DFT results

We ran vdW-DF2 on Ru2Ni3Ag (P4/mmm, #123) and found that its DOS within ~0.2 eV of E_F is 1.341 states/eV per atom. When rock-salt NbC (Fm-3m) (+2.25% uniaxial strain along [111]) is calculated with LDA, the DOS within ~0.2 eV of E_F is 0.370 states/eV per atom, the average electron speed at the Fermi level is 7.920 10⁵ m/s, the E_strain is 7.553 meV atom⁻¹ and the uniaxial stress (tension positive) is 9.949 GPa. When V2Sn (I4/mmm, #139) (+2% (100) biaxial strain, out-of-plane dimension fixed) is calculated with WC, the DOS within ~0.2 eV of E_F is 0.700 states/eV per atom and the average electron speed at the Fermi level is 3.146 10⁵ m/s. When Nb2Pd (I4/mcm, #140) (-2.4% (001) biaxial strain, out-of-plane dimension fixed) is calculated with r2SCAN, the DOS within ~0.2 eV of E_F is 1.019 states/eV per atom, the E_strain is 29.92 meV atom⁻¹ and the mean biaxial stress (tension positive) is -12.20 GPa.